Calculated properties

| Formula | Space group | Theory | Formation energy per atom [eV atom⁻¹] |
|---|---|---|---|
| trigonal Si3C | P-3m1 | LDA | 0.29 |
| orthorhombic Cs2Rb2AuI2Br | Cmmm | PET-MAD-S 1.6+D3(BJ) (machine-learned potential) | -1.55 |